Q: What does r2SCAN + T-matrix and Boltzmann transport give for Sb on C's site in 4H-SiC (P63mc) (4H polytype, hexagonal (h) C site, charge +1, no free-carrier scattering, 1e20 defects/cm³, averaged over directions) (remark: this method missed its lab check on dopants that give free carriers; the defect's scattering is probably a little low)?
A: The lattice thermal conductivity at 300 K with a boundary scattering length of 20 nm is 23.9 W/(m·K), the lattice thermal conductivity at 300 K with a boundary scattering length of 100 nm is 48.6 W/(m·K) and the lattice thermal conductivity at 300 K with a boundary scattering length of 1000 nm is 76.9 W/(m·K).